Computed values

Task: estimate the TASK result for triclinic FeSeSN3Cl2 [P-1].
Answer: maximum local spin moment 3.273 μ_B

Q: What does BEEF-vdW give for tetragonal Co3Pt [I4/mmm] (under uniaxial strain of -4.5% in the [001] direction, other dimensions fixed)?
A: The electronic DOS in a window of about ±0.2 eV centered on the Fermi energy is 1.044 states/eV per atom, the spin polarization ratio near the Fermi energy is -68.60 % and the maximum local spin moment is 1.720 μ_B.

Q: What does r²SCAN give for tetragonal PdIn2Br4Cl2 [I4/mmm] (under uniaxial strain of -1.5% in the [001] direction, other dimensions fixed)?
A: The E_strained − E_unstrained is 0.661 meV atom⁻¹ and the stress along the uniaxial loading direction (positive for tension) is -0.395 GPa.

Task: estimate the PBEsol result for rhombohedral Ni2CuIn4 [R-3m].
Answer: elastic tensor component C33 108.0 GPa, elastic tensor component C44 37.56 GPa, Poisson's ratio (Voigt–Reuss–Hill average) 0.376, polycrystalline P-wave velocity 3.860 km s⁻¹, shear sound speed (polycrystalline) 1.721 km s⁻¹ and θD from elastic constants 218.8 K

Task: estimate the PBEsol result for tetragonal YLuSb [P4/nmm].
Answer: electronic DOS in a window of about ±0.2 eV centered on the Fermi energy 0.734 states/eV per atom

Task: estimate the SevenNet-l3i5 (machine-learned potential) result for tetragonal Y2CrPt3Si4 [P-4m2].
Answer: wavenumber of the lowest-lying optical phonon at the Brillouin zone centre (negative if imaginary) 54.74 1/cm

Q: What does TM give for orthorhombic antimony arsenide [Pmma] (ordered, space group Pmma, 33% unlike pairs) (remark: doubtful: it includes the strain energy of another functional's geometry)?
A: The relative energy vs. Imm2 ordering is 77.06 meV atom⁻¹.

Task: estimate the EV93 result for tetragonal ScGaH4F2 [I4/mmm] (remark: doubtful).
Answer: electron band mass 0.83 mₑ

Q: What does SevenNet-l3i5 (machine-learned potential) give for tetragonal LiIn3P2Te2 [P-4m2]?
A: The polycrystalline shear modulus in the Voigt-Reuss-Hill approximation is 18.25 GPa, the polycrystalline Young's modulus (Hill) is 45.97 GPa, the elastic tensor component C11 is 67.09 GPa, the elastic tensor component C12 is 15.59 GPa, the elastic tensor component C13 is 20.06 GPa and the elastic tensor component C33 is 44.81 GPa.

Task: estimate the r²SCAN result for monoclinic Au4AgBi [C2/m].
Answer: electronic DOS in a window of about ±0.2 eV centered on the Fermi energy 0.271 states/eV per atom

Task: estimate the r²SCAN result for Cs2NbVS4 [P-6m2].
Answer: wavenumber of the lowest-lying optical phonon at the Brillouin zone centre (negative if imaginary) 45.27 1/cm

Task: estimate the r²SCAN result for tetragonal Ta2AuNiCu2In2 [P-4m2].
Answer: formation energy from the elements 0.1 eV/atom

Q: What does SevenNet-0 (machine-learned potential) give for Rh2Ni [C2/m]?
A: The compression modulus is 262 GPa.

Task: estimate the rVV10 result for triclinic C30H36Br2N2O4 [P-1] (under 1.5 GPa) (remark: doubtful: the cell isn't fully relaxed; without LO-TO splitting).
Answer: highest phonon wavenumber at q = 0 (without LO–TO splitting) 3139 1/cm

Q: What does PBEsol+U give for orthorhombic lead(II) titanate [Amm2]?
A: The theoretical VBM–CBM gap is 2.4 eV.

Task: estimate the PBEsol result for Mn2Fe5Pd3 [P2/m] (remark: doubtful).
Answer: electronic DOS in a window of about ±0.2 eV centered on the Fermi energy 0.938 states/eV per atom, spin polarization ratio near the Fermi energy -2.33 % and maximum local spin moment 2.854 μ_B